compound	space group	case	theory	result
Y2O3	Ia-3	Ni migration by the interstitial mechanism, bixbyite, charge 0	r2SCAN meta-GGA	migration barrier (in all three dimensions) 1.58 eV
orthorhombic TlFe2Se2 (021)	No. 63	terminated by a half-occupied layer of Fe, with Se beneath	r2SCAN meta-GGA	moment within spheres of topmost atoms (Fe) 3.02 μB